Simulation summary

| Compound | Space group | Case | Theory | Result |
|---|---|---|---|---|
| Li3Tl2Br5 | C2/m | -0.5% biaxial strain in the (001) plane | r2SCAN | distance from bromine to the furthest atom in its first coordination sphere 2.835 Å; perpendicular strain ε⊥ along the (001) normal 0.464 % |
| RbLiBr₂ | Immm, No. 71 | ε_[100] = -0.75%, uniaxial | r2SCAN | distance from bromine to the furthest atom in its first coordination sphere 2.564 Å; average Poisson strain 0.201 % |
| Cs₃Au₂Br | Immm, No. 71 | pressure: 1 GPa | r2SCAN | distance from bromine to the furthest atom in its first coordination sphere 3.556 Å; (V − V0)/V0 -7.574 % |